First-principles data

At the GGA-PBEsol level, In₂GeSiO₇ in #8 shows a θD^el of 443.7 K.

At the r2SCAN meta-GGA level, Pb2MgSe2Te in P-3m1 (+2.4% uniaxial strain along [0001]) shows a lowest zone-center optical phonon frequency (negative if imaginary) of 38.32 cm^-1.